DFT results

Zr₂MoAg in P4/mmm
functional: PBEsol
bulk elastic modulus: 133 GPa

Ti₃Ni₂Au₃ in P-62m
functional: MACE-MPA-0 (machine-learned potential)
bulk elastic modulus: 140 GPa

Sc₆In₂GaS₃ in C2/m
functional: HSE06
bulk elastic modulus: 84 GPa

CuAgCdGeS₂Te₂ in P1
functional: MACE-MPA-0 (machine-learned potential)
bulk elastic modulus: 44 GPa

Ti6ZnTe2 in P-62m
functional: PET-OMAD-S (machine-learned potential)
bulk elastic modulus: 121 GPa

PdPtSn₂S₈ in P-1
functional: HSE06+D3(BJ)
bulk elastic modulus: 54 GPa

WNbSiN in Pmm2
functional: PET-MAD-S 1.6 (machine-learned potential)
bulk elastic modulus: 239 GPa

LaRuNi in Imma
functional: PBEsol
bulk elastic modulus: 138 GPa

Sc2AlN3 in P-3m1
functional: PET-MAD-S 1.6 (machine-learned potential)
bulk elastic modulus: 214 GPa

BaSnS₂ in Pm
functional: PBEsol
bulk elastic modulus: 42 GPa

Y₃OsZn₂ in P4/mmm
functional: r2SCAN
bulk elastic modulus: 81 GPa

Ba₃HfZrSnO₉ in P3m1
functional: MACE-MPA-0+D3(BJ) (machine-learned potential)
bulk elastic modulus: 152 GPa

ZrCu₄Ga in F-43m
functional: PBEsol
bulk elastic modulus: 149 GPa

Ba₂Li₃Ge in R-3m
functional: PET-MAD-S 1.6 (machine-learned potential)
remark: doubtful: it relaxed to a cell whose proportions differ from the given one's by over 8%
bulk elastic modulus: 18 GPa

SrSc2Te4 in P2/m
functional: PBEsol
bulk elastic modulus: 35 GPa

MgZr₂Si in P4/mmm
functional: HSE06
bulk elastic modulus: 102 GPa

Cd₂Al₂SiGeN₆ in P1
functional: SevenNet-l3i5 (machine-learned potential)
bulk elastic modulus: 168 GPa

Ge₄C in C2/m
functional: GFN1-xTB (tight binding)
bulk elastic modulus: 87 GPa

CaPdAu₄ in F-43m
functional: HISS
bulk elastic modulus: 109 GPa

TaRh in Cmcm
functional: PET-MAD-S 1.6 (machine-learned potential)
bulk elastic modulus: 226 GPa

Hg₂Cd₂Se₂TeS in P1
functional: PET-OMat-S+D3(BJ) (machine-learned potential)
bulk elastic modulus: 46 GPa

Sn₃As₂P in C2/m
functional: rVV10
bulk elastic modulus: 33 GPa

RhAlCu₆ in P4/mmm
functional: PBEsol
bulk elastic modulus: 173 GPa

Mg₃RhAg₂ in P4/mmm
functional: PBEsol
bulk elastic modulus: 84 GPa